DFT results

compound & case & functional & remark & highest harmonic vibrational frequency of H [cm^-1] & Bader charge on H [e] \\
\hline
an O vacancy holding one H in amorphous InGaZnO4 of low density (4.75 g/cm³) & charge +1, with H bonded to In at 1.80 Å, and 2.86 Å from the nearest O & DFT-r2SCAN & a learned potential made the glass; this method's wavenumbers just missed their lab check & 1481 & -0.43 \\